When rhombohedral TaW2Mo2 in #166 is calculated with EAM (force field) (remark: without LO-TO splitting), the highest optical phonon frequency at Γ is 233 cm⁻¹.
When tetragonal Y4RuPt3 in #123 is calculated with GGA-PBEsol (remark: without LO-TO splitting), the highest optical phonon frequency at Γ is 220 cm⁻¹.